With HSE06, we obtain for Si-site Ge adjacent to Si-site Sn (GeSi–SnSi) in low quartz (silicon dioxide) (remark: the host may rearrange around Ge_Si–Sn_Si(-2); a lower state of Ge_Si–Sn_Si(-2) may be missing) a binding energy of the complex for n-type limit, E_F = E_c (> 0 is attractive) of 0.86 eV.

Calculations on Zn-site Al (AlZn) in tetragonal SnZnAg2Te4 [I-4] (at the allowed chemical potentials that minimize its formation energy) with r2SCAN+rVV10 with HSE06 band edges yield a formation energy at the VBM for charge state +1 of -0.06 eV and a formation energy at the VBM for charge state 0 of 0.81 eV.

Calculations on antisite Al on the Cu sublattice (AlCu) in monoclinic Al2Cu2Te3Se [C2] with r2SCAN+rVV10 with HSE06 band edges (remark: further charges may be stable) yield an E(+2/0) - E_VBM of 1.26 eV and an E_CBM - E(+2/0) of 0.79 eV.

With r2SCAN, we obtain for a neutral K vacancy defect (VK) in orthorhombic GaKH2 [Cmcm] (potassium-rich environment) a formation energy without structural relaxation of 2.13 eV.

Calculations on Se-site F (FSe) in monoclinic aluminium selenide (Al2Se3) [Cc] (Wyckoff position 4a at (0.14, 0.42, 0.36), chemical potentials most favourable to the defect) with r2SCAN+rVV10 with HSE06 band edges (remark: further charges may be stable) yield a formation energy at the VBM for charge state +1 of -0.48 eV and a formation energy at the VBM for charge state -1 of 3.66 eV.

With r2SCAN+rVV10 with HSE06 band edges, we obtain for Se-site I (ISe) in monoclinic BaAsSe3 [P21/c] (4e site at (0.36, 0.5, 0.27), most favorable growth conditions for the defect) a formation energy at the VBM for charge state +1 of 0.39 eV, a formation energy at the VBM for charge state 0 of 1.67 eV and a formation energy at the VBM for charge state -1 of 3.07 eV.

Calculations on Zr-site La adjacent to Hf-site Sc (LaZr–ScHf) in monoclinic HZO (HfZrO4) [Pc] (ordered alloy) with HSE06 yield a binding energy of the complex for La_Zr^{0} + Sc_Hf^{0} → (La_Zr–Sc_Hf)^{0} (> 0 is attractive) of 1.00 eV and a binding energy of the complex for La_Zr^{-1} + Sc_Hf^{-1} → (La_Zr–Sc_Hf)^{-2} (> 0 is attractive) of -0.10 eV.

Calculations on the (11-20) surface of SrPdWO6 [P312] (ending in O over O, from the bulk band edges) with HSE06 yield a conduction band minimum below the vacuum level of 4.79 eV.

Calculations on the (10-10) surface of Nb2AlC MAX phase [P63/mmc] (ending in Nb2Al over Nb2Al) with r2SCAN yield a vacuum work function of 4.03 eV.

Calculations on a Ge vacancy defect (VGe) in wurtzstannite CZGS with r2SCAN with HSE06 band edges yield an E(+2/+1) - E_VBM of 0.17 eV, an E_CBM - E(+2/+1) of 1.60 eV, an E(−2/−3) - E_VBM of 1.72 eV and an E_CBM - E(−2/−3) of 0.05 eV.

Calculations on Hf-site Al adjacent to Hf-site Lu (AlHf–LuHf) in baddeleyite-type hafnia with HSE06 yield a binding energy of the complex for E_F = E_v + E_g/2 (> 0 is attractive) of 0.01 eV and a binding energy of the complex for n-type limit, E_F = E_c (> 0 is attractive) of 0.01 eV.

With r2SCAN, we obtain for the random-alloy phase of HfMn0.5Al1.5 [P63/mmc] an average hafnium–manganese nearest-neighbour (NN) separation of 3.06 Å, an average hafnium–aluminum nearest-neighbour (NN) separation of 3.06 Å, a ⟨d_NN(Mn–Mn)⟩ of 2.52 Å, an average manganese–aluminum nearest-neighbour (NN) separation of 2.60 Å and a ⟨d_NN(Al–Al)⟩ of 2.66 Å.

Calculations on Zn-site Li adjacent to Zn-site Mg (LiZn–MgZn) in wurtzite zinc(II) oxide with PBE0 (remark: Li_Zn probably holds its hole too weakly here) yield a binding energy of the complex for Li_Zn^{-1} + Mg_Zn^{0} → (Li_Zn–Mg_Zn)^{-1} (> 0 is attractive) of -0.01 eV.

With r2SCAN, we obtain for the (001) surface of monoclinic palladium pyrophosphate (Pd2P2O7) [C2/c] (outermost layer half a layer of Pd, subsurface 2 O, from the bulk band edges) a conduction band minimum below the vacuum level of 5.99 eV.

Calculations on the (010) surface of monoclinic Ni2BaS4 [P21/m] (outermost layer half a layer of NiS2, subsurface BaNiS2, from the bulk band edges) with r2SCAN yield a VBM depth below vacuum of 5.02 eV.

With r2SCAN, we obtain for the (001) surface of monoclinic Mn2MoP12 [C2/c] (outermost layer P, subsurface Mn, from the bulk band edges) a VBM depth below vacuum of 5.04 eV.

With r2SCAN, we obtain for the (010) surface of orthorhombic V2Nb4Si5 [Ibam] (outermost layer Si, subsurface NbSi) a vacuum work function of 4.73 eV.

With r2SCAN, we obtain for a neutral Sc vacancy in YSc2Ru [P4/mmm] (Sc-rich) (remark: ends as Ru on Sc's site beside a vacancy of Ru) a formation energy without structural relaxation of 3.22 eV.

Calculations on a random alloy of Ir0.254Pt0.746 [Fm-3m] with r2SCAN yield a ⟨d_NN(Ir–Ir)⟩ of 2.73 Å, an average iridium–platinum nearest-neighbour (NN) separation of 2.76 Å and a ⟨d_NN(Pt–Pt)⟩ of 2.78 Å.

With HSE06, we obtain for the (100) surface of RhSi3P3 [P21] (ending in Si over P, P, Si and Si, from the bulk band edges) a conduction band minimum below the vacuum level of 3.94 eV.

With r2SCAN, we obtain for the (10-10) surface of Pt3In2 [P63/mmc] (ending in Pt2In3 over 4 Pt) an isotropic surface stress f (tensile positive) of 0.0 N/m.

With HSE06, we obtain for the (100) surface of tetragonal Tl6SCl4 [P4/mnc] (outermost layer half a layer of Tl2S, subsurface Tl, from the bulk band edges) a conduction band minimum below the vacuum level of 2.83 eV.

Calculations on S vacancy in Cu6Zn3As4S12 [R3] (site 9b at 0.19 0.13 0.75) with DD-RSH-CAM yield an E(+1/0) - E_VBM of 0.71 eV and a donor ionization energy (+1/0) of 1.24 eV.

With r2SCAN+rVV10, we obtain for trigonal ErDyGeCl2 [P3m1] a layer strain upon isolation from the bulk of -0.2 %, an interlayer d-spacing of the bulk of 9.10 Å and a minimum interlayer atom–atom distance of 3.67 Å.

With r2SCAN+rVV10 with HSE06 band edges, we obtain for H at an interstitial site (H_i) in rhombohedral CdMgSe2 [R3m] (at the allowed chemical potentials that minimize its formation energy) a defect formation energy E^f for a mid-gap Fermi level of 1.74 eV.

With HSE06, we obtain for the (100) surface of melilite-type strontium magnesium disilicate (outermost layer O, subsurface Sr, from the bulk band edges) a conduction band minimum below the vacuum level of 1.84 eV.

Calculations on the (111) surface of PrO [Fm-3m] (ending in O over Pr) with r2SCAN yield a vacuum work function of 3.74 eV.

With HSE06, we obtain for Ti at an interstitial site (Ti_i) in rhombohedral antimony(III) telluride [R-3m] an E_ZPL (hole capture, initial charge +2) of 0.25 eV, a structural relaxation energy after a defect of charge +2 captures a hole of 0.26 eV, a mean phonon energy E_ph for capture of a hole by the +2 charge state of 13 meV, a lower-bound estimate of the Huang–Rhys parameter S for hole trapping in charge state +2 of 21.1 and a classical activation energy for non-radiative capture of a hole by the defect with charge +2 of 0.00 eV.

With r2SCAN+rVV10 with HSE06 band edges, we obtain for Ba-site La (LaBa) in monoclinic BaGeSiS4 [P21/m] (at the allowed chemical potentials that minimize its formation energy) (remark: further charges may be stable) a defect formation energy E^f for a mid-gap Fermi level of 0.87 eV.

Calculations on the (100) surface of barium gadolinium niobate double perovskite [I4/m] (outermost layer O, subsurface O and Ba2GdNbO2, from the bulk band edges) with HSE06 yield a conduction band minimum below the vacuum level of 2.15 eV.

Calculations on the (10-11) surface of trigonal Mg2BaP2 [P-3m1] (outermost layer Mg, subsurface P, from the bulk band edges) with HSE06 yield a VBM depth below vacuum of 3.92 eV.

With DD-RSH-CAM, we obtain for the Se self-interstitial (Se_i) in chalcopyrite copper aluminium diselenide an E(+1/0) - E_VBM of 0.21 eV, a donor ionization energy (+1/0) of 2.83 eV, an E(0/−2) - E_VBM of 2.50 eV and an E_CBM - E(0/−2) of 0.54 eV.